At the PET-OMat-S (machine-learned potential) level, alpha-LiGaO2 (R-3m) shows a lowest optical phonon at the zone centre (negative if imaginary) of 177.1 cm⁻¹.
At the SevenNet-l3i5 (machine-learned potential) level, tetragonal ZnMnMg2O4 (P4mm) (remark: not the ground state) shows a lowest optical phonon at the zone centre (negative if imaginary) of 106.7 cm⁻¹.
At the DFT (LDA) level, GeSn5N8 (I-4) shows a lowest optical phonon at the zone centre (negative if imaginary) of 77.57 cm⁻¹.
According to DFT-PBEsol, LaYAl2O6 (P4/mmm) (-0.8% uniaxial strain along [001]) has a lowest optical phonon at the zone centre (negative if imaginary) of -152.7 cm⁻¹.
According to DFT-PBEsol, tetragonal SnZrBa2O6 (P4/mmm) (ε_biax = +1.2% in the (110) plane) has a lowest optical phonon at the zone centre (negative if imaginary) of 73.43 cm⁻¹, a mean electronic relative permittivity of 4.719 and a long-wavelength refractive index (mean over directions) of 2.172.
At the DFT-PBEsol level, monoclinic InScY2N4 (Cm) shows a lowest optical phonon at the zone centre (negative if imaginary) of 107.1 cm⁻¹.
According to PET-OMAD-S (machine-learned potential), hexagonal Mo2TaB6 (P6/mmm) has a lowest optical phonon at the zone centre (negative if imaginary) of 89.54 cm⁻¹.
According to SevenNet-l3i5 (machine-learned potential), MnRu2CoGe2 (P3m1) has a lowest optical phonon at the zone centre (negative if imaginary) of 71.00 cm⁻¹.
According to PET-OMat-S (machine-learned potential), wurtzite indium antimonide (+0.75% shear deformation between [0001] and [11-20]) has a lowest optical phonon at the zone centre (negative if imaginary) of 30.92 cm⁻¹.
According to WC, cubic cesium lead fluoride (Pm-3m) ((001) biaxial strain, ε∥ = +2%, ε⊥ = 0) has a lowest optical phonon at the zone centre (negative if imaginary) of -52.19 cm⁻¹.
At the MACE-MPA-0 (machine-learned potential) level, orthorhombic GaAlPAs (Pmm2) shows a lowest optical phonon at the zone centre (negative if imaginary) of 101.0 cm⁻¹.
At the DFT-PBEsol level, tetragonal SnPdCu (I4/mmm) shows a lowest optical phonon at the zone centre (negative if imaginary) of 82.19 cm⁻¹.
According to SevenNet-l3i5 (machine-learned potential), BaSr2O3 (P-3m1) (-2% uniaxial strain along [0001]) has a lowest optical phonon at the zone centre (negative if imaginary) of 68.16 cm⁻¹.
According to PET-MAD-S 1.6 (machine-learned potential), GaY2BP4 (Pm) has a lowest optical phonon at the zone centre (negative if imaginary) of 79.05 cm⁻¹.
According to DFT-PBEsol, tetragonal Al2GaP3 (I-4m2) (ε_biax = -1% in the (100) plane) has a lowest optical phonon at the zone centre (negative if imaginary) of 105.5 cm⁻¹, a mean electronic relative permittivity of 9.017 and a long-wavelength refractive index (mean over directions) of 3.003.
At the Tersoff (force field) level, 2H-gallium arsenide (ε_biax = +0.75% in the (0001) plane) shows a lowest optical phonon at the zone centre (negative if imaginary) of 97.72 cm⁻¹.